Computed values

At the SevenNet-l3i5 (machine-learned potential) level, Ga₂Al₃N₃Sb₂ (R3m) shows a ΔE_f of -0.4 eV per atom.
According to PBEsol+D3(BJ), zinc-blende germanium carbide (F4̄3m) has a ΔE_f of 0.3 eV per atom.
According to revTPSS, Ni₂SSe (P3m1) has a ΔE_f of -0.1 eV per atom.
Measurements on PbO (phase not stated) find a formation enthalpy of -217.32 kJ/mol (298.15 K). At the r2SCAN level, PbO (P63/mmc) shows a ΔE_f of -1.0 eV per atom.
At the MACE-MPA-0 (machine-learned potential) level, Zr2TiMoSi8 (P2) shows a ΔE_f of -0.5 eV per atom.
At the r2SCAN+rVV10 level, HfZrCrN3 (P3m1) (remark: doubtful: it includes the strain energy of another functional's geometry) shows a ΔE_f of -1.6 eV per atom.
According to PBE, BaAg2O2 (P-3m1) has a ΔE_f of -0.9 eV per atom.
According to PBE, TaPb₂LaO₆ (C2/m) (remark: doubtful: it includes the strain energy of another functional's geometry) has a ΔE_f of -2.4 eV per atom.
According to PBEsol, IrOTe (P3m1) has a ΔE_f of 0.0 eV per atom.
In experiments on Al2Cu (I4/mcm), the formation enthalpy is -9.75 kcal/mol (298 K). At the AM05 level, fluorite-type Al2Cu (Fm-3m) (started as I4/mmm) shows a ΔE_f of -0.1 eV per atom.
Experimentally, ZrTiO4 (Pbcn) has a formation enthalpy of -2024.1 kJ/mol (298 K). According to r2SCAN, zirconium titanate (P4̄m2) (remark: doubtful: it includes the strain energy of another functional's geometry) has a ΔE_f of -3.4 eV per atom.
At the PBEsol level, CsTlNb2O7 (P4/mmm) shows a ΔE_f of -2.0 eV per atom.
According to PBE+D3(BJ), ZrSrC₂I₂ (Cm) has a ΔE_f of -0.8 eV per atom.
According to PBE, TiTaSi₂ (Cmmm) has a ΔE_f of -0.4 eV per atom.
According to LDA, InB₃N₄ (P6̄m2) (remark: doubtful: it includes the strain energy of another functional's geometry) has a ΔE_f of 0.6 eV per atom.
At the PBEsol level, ZrSiS₄ (R3̄m) shows a ΔE_f of -0.6 eV per atom.